PBEsol on HSE06 bands+SOC run on Sr2AuAs (space group R-3m) finished: spherically averaged electron mobility μn (300 K) = 217.1 cm²/(V s), in-plane (basal) electron mobility at 300 K = 173.9 cm²/(V s), electron mobility parallel to c at 300 K = 303.7 cm²/(V s)
PBEsol on HSE06 bands+SOC run on AlBN2 (space group Cm) finished: spherically averaged electron mobility μn (300 K) = 40.36 cm²/(V s), directionally averaged electron mobility in the plane of the applied strain at T = 300 K = 28.63 cm²/(V s), 300 K electron mobility, perpendicular to the plane of strain = 63.80 cm²/(V s)
PBEsol on HSE06 bands+SOC run on 3R-MoSSe (space group R3m) finished: spherically averaged electron mobility μn (300 K) = 117.0 cm²/(V s), in-plane (basal) electron mobility at 300 K = 118.8 cm²/(V s), electron mobility parallel to c at 300 K = 113.4 cm²/(V s), directionally averaged electron mobility in the plane of the applied strain at T = 300 K = 118.8 cm²/(V s), 300 K electron mobility, perpendicular to the plane of strain = 113.4 cm²/(V s), μh (300 K, directional average) = 206.2 cm²/(V s)
PBEsol on HSE06 bands+SOC run on Sr2TeH2 (space group I4/mmm) finished: spherically averaged electron mobility μn (300 K) = 80.85 cm²/(V s), in-plane (basal) electron mobility at 300 K = 76.97 cm²/(V s), electron mobility parallel to c at 300 K = 88.61 cm²/(V s)
PBEsol on HSE06 bands+SOC run on 1T-HfS2 (space group P-3m1), +1.2% shear strain between [1-100] and [11-20] finished: spherically averaged electron mobility μn (300 K) = 29.13 cm²/(V s), μh (300 K, directional average) = 21.98 cm²/(V s)
PBEsol on HSE06 bands+SOC run on BaPbTe2 (space group R3m) finished: spherically averaged electron mobility μn (300 K) = 91.78 cm²/(V s), in-plane (basal) electron mobility at 300 K = 118.2 cm²/(V s), electron mobility parallel to c at 300 K = 38.89 cm²/(V s)
PBEsol on HSE06 bands+SOC run on GeSiO4 (space group Cmmm), +0.8% biaxial strain in the (010) plane finished: spherically averaged electron mobility μn (300 K) = 378.6 cm²/(V s), directionally averaged electron mobility in the plane of the applied strain at T = 300 K = 402.9 cm²/(V s), 300 K electron mobility, perpendicular to the plane of strain = 330.0 cm²/(V s)
PBEsol on HSE06 bands+SOC run on HfOSe (space group P4/nmm) finished: spherically averaged electron mobility μn (300 K) = 174.8 cm²/(V s), in-plane (basal) electron mobility at 300 K = 206.4 cm²/(V s), electron mobility parallel to c at 300 K = 111.4 cm²/(V s), μh (300 K, directional average) = 142.6 cm²/(V s), μh in the basal plane at 300 K = 173.8 cm²/(V s), hole mobility μh along [001] at 300 K = 80.13 cm²/(V s)
PBEsol on HSE06 bands+SOC run on Ga3NP2 (space group I-4m2), -3% uniaxial strain along [001] finished: spherically averaged electron mobility μn (300 K) = 1708 cm²/(V s), longitudinal electron mobility (parallel to stress, 300 K) = 2089 cm²/(V s), electron mobility μe at 300 K averaged over directions normal to the stress axis = 1517 cm²/(V s), μh (300 K, directional average) = 193.4 cm²/(V s), longitudinal hole mobility μh (along the stress, T = 300 K) = 144.1 cm²/(V s), mean hole mobility transverse to the applied stress at 300 K = 218.0 cm²/(V s)
PBEsol on HSE06 bands+SOC run on Al2BP2As (space group I-4m2), -0.8% biaxial strain in the (001) plane finished: spherically averaged electron mobility μn (300 K) = 451.4 cm²/(V s), directionally averaged electron mobility in the plane of the applied strain at T = 300 K = 629.9 cm²/(V s), 300 K electron mobility, perpendicular to the plane of strain = 94.58 cm²/(V s), μh (300 K, directional average) = 431.1 cm²/(V s), mean μp within the strained plane at T = 300 K = 449.0 cm²/(V s), component of the hole mobility tensor normal to the strained plane at 300 K = 395.3 cm²/(V s)
PBEsol on HSE06 bands+SOC run on B4P2AsSb (space group Amm2), at 10 GPa (remark: doubtful) finished: spherically averaged electron mobility μn (300 K) = 800.6 cm²/(V s), μh (300 K, directional average) = 2485 cm²/(V s)
PBEsol on HSE06 bands+SOC run on GeSi2 (space group P3m1) (remark: doubtful) finished: spherically averaged electron mobility μn (300 K) = 1191 cm²/(V s), in-plane (basal) electron mobility at 300 K = 1211 cm²/(V s), electron mobility parallel to c at 300 K = 1150 cm²/(V s), longitudinal electron mobility (parallel to stress, 300 K) = 1150 cm²/(V s), electron mobility μe at 300 K averaged over directions normal to the stress axis = 1211 cm²/(V s), μh (300 K, directional average) = 1279 cm²/(V s)
PBEsol on HSE06 bands+SOC run on Al2NP (space group Pmc2_1) finished: spherically averaged electron mobility μn (300 K) = 797.1 cm²/(V s), longitudinal electron mobility (parallel to stress, 300 K) = 737.9 cm²/(V s), electron mobility μe at 300 K averaged over directions normal to the stress axis = 826.7 cm²/(V s), μh (300 K, directional average) = 116.4 cm²/(V s), longitudinal hole mobility μh (along the stress, T = 300 K) = 13.32 cm²/(V s), mean hole mobility transverse to the applied stress at 300 K = 168.0 cm²/(V s)
PBEsol on HSE06 bands+SOC run on ordered Mg0.5Cd0.5Se0.5Te0.5 (space group R3m), at 2 GPa (remark: doubtful) finished: spherically averaged electron mobility μn (300 K) = 472.3 cm²/(V s), in-plane (basal) electron mobility at 300 K = 462.7 cm²/(V s)
PBEsol on HSE06 bands+SOC run on half-Heusler TiIrAs, +0.5% biaxial strain in the (001) plane finished: spherically averaged electron mobility μn (300 K) = 540.2 cm²/(V s), directionally averaged electron mobility in the plane of the applied strain at T = 300 K = 546.1 cm²/(V s), 300 K electron mobility, perpendicular to the plane of strain = 528.4 cm²/(V s), μh (300 K, directional average) = 168.6 cm²/(V s), mean μp within the strained plane at T = 300 K = 165.7 cm²/(V s), component of the hole mobility tensor normal to the strained plane at 300 K = 174.3 cm²/(V s)
PBEsol on HSE06 bands+SOC run on NaPd2H (space group Fd-3m) (remark: doubtful) finished: spherically averaged electron mobility μn (300 K) = 130.9 cm²/(V s)